DFT results

Boltzmann equation in the hybrid HSE06 run on AgIn2SbTe2 [I-4m2, tetragonal], temperature: 300 finished: average lattice thermal conductivity at 300 K from the Boltzmann transport equation (HSE06) = 3.11 W/m-K, HSE06-BTE phonon thermal conductivity at 300 K, minimised over all directions = 2.16 W/m-K, anisotropy factor κ_lat(max)/κ_lat(min) at T = 300 K from the BTE with the HSE06 hybrid functional = 1.65, average phonon linewidth-to-frequency ratio at 300 K from the Boltzmann transport equation with HSE06 = 2.99 %
r2SCAN+rVV10 run on ErAsTe [Pnma], (103) surface finished: surface formation energy = 0.98 J m⁻²